Computed values

According to PET-OMat-S (machine-learned potential), LuNi5 in P6/mmm, no. 191 (uniaxial [0001] strain of +2%) has an energy relative to the unstrained cell of 3.984 meV/atom and a uniaxial stress, positive in tension of 4.840 GPa.